{"compound": "Si hopping along Si⁰-Si²⁺-O at a Si(001)/SiO2 interface, model A (entry 22: Si-Si 2.38 Å, Si-O-Si 139°)", "method": "HSE06 (VASP, on relaxed structures, hybrid on mesh: True)", "formation energy referenced to the atom in crystalline Si [eV]": 3.93}